Calculated properties

Within LAK on r²SCAN geometries, a Zn atom (bonded to 4 O; 3.67 Å from the defect) at an O vacancy holding one H (charge +1; as H on metal; the missing O was bonded to 1 In and 3 Zn; nearest metals Zn at 1.7 Å, Zn at 2.0 Å, Zn at 2.3 Å, In at 2.8 Å and In at 3.1 Å) in amorphous In-Zn oxide (In:Zn = 1:2) (remark: such values missed their lab check; a learned potential made the glass; includes a lasting rearrangement of the glass) is found to have a quadrupole coupling C_Q of ⁶⁷Zn of -13.8 MHz. A Zn atom (with a share of the trapped electrons; neighbours O at 1.99, 2.00 and 2.19 Å; nearest metal Ga at 2.44 Å; 1.75 Å from the defect) at an O vacancy (charge 0; the missing O was bonded to 1 Ga and 3 Zn; nearest metals Ga at 1.6 Å, Zn at 1.7 Å, Zn at 2.6 Å, Zn at 2.8 Å and Ga at 3.2 Å) in Ga-Zn-O in the amorphous phase (Ga:Zn at. ratio 1:5) was studied in LAK on r²SCAN geometries (remark: such values missed their lab check; a learned potential made the glass), where its quadrupole coupling C_Q of ⁶⁷Zn equals 26.2 MHz and its field-gradient asymmetry η equals 0.84.